DFT results

| formula | system | functional | remark | result |
|---|---|---|---|---|
| the reaction SiHCl3* → SiHCl2* + Cl* on Ni/Si-terminated NiSi(111) precovered with 2.6 PF3 per nm² | 1.16 nm² cell | RPBE//rev-vdW-DF2 | the layer rearranges into a higher form than its reference, and a lower one may exist; the saddle is mainly another motion than the bond's breaking | Ea of the reverse step, with the products adsorbed apart as the reference 1.92 eV; ETS relative to the gas-phase reactant 1.62 eV |
| reaction BH3* + Cl* → BH2* + HCl* on Ir(111) precovered with 7.8 Cl per nm² | slab cell with a surface area of 1.03 nm² | optB88-vdW//rev-vdW-DF2 | the same calculation in rev-vdW-DF2 missed its lab check on clean surfaces' barriers; the layer rearranges into a higher form than its reference, and a lower one may exist; an adsorbed state may be short-lived; the search may have missed a lower arrangement of the layer; further bonds break past the saddle | Ea of the reverse step, with the products adsorbed apart as the reference 0.80 eV |